Simulation summary

[DFT-LDA] Sr6Se2TeS3 (space group Cm) (remark: doubtful): me* = 0.38 m_e